- ordered GaSb0.5As0.5 (space group Cm): LAK (remark: doubtful: it includes the strain energy of another functional's geometry) formation energy referenced to the R-3m phases of GaSb and GaAs 14.04 meV/atom